Calculated properties

Bi3B7O12 (P-1)
functional: DFT-r2SCAN
enthalpy of formation: -2.1 eV per atom

ScRhCu2 (P4/mmm)
functional: DFT-r2SCAN
enthalpy of formation: -0.5 eV per atom